Computed values

| compound | case | theory | remark | initial-state ΔBE(O 1s) vs. the O mean in the defect-free film [eV] | initial-state O 1s core-level binding energy shift relative to the same atom in the defect-free structure [eV] |
|---|---|---|---|---|---|
| amorphous In2O3 | O atom (bonded to 4 In; 3.35 Å from the defect) at an O vacancy (charge +2; the missing O was bonded to 4 In; nearest metals In at 2.4 Å, In at 2.4 Å, In at 2.4 Å, In at 2.5 Å and In at 3.1 Å) | r2SCAN | not checked against measurements; a learned potential made the glass; without the cell's charged background, about 0.2 eV higher per unit of positive charge; with the core hole its sign may differ | 0.06 | 0.12 |
| gallium zinc oxide (amorphous, 5 Ga per 1 Zn) | O atom (bonded to 2 Ga and 2 Zn; 3.82 Å from the defect) at interstitial H (charge +1; as a hydroxyl; nearest metals Ga at 2.3 Å, Zn at 2.3 Å, Ga at 2.7 Å, Ga at 3.0 Å and Ga at 3.6 Å) | r2SCAN | not checked against measurements; a learned potential made the glass; without the cell's charged background, about 0.2 eV higher per unit of positive charge; with the core hole its sign may differ | 0.31 | -0.14 |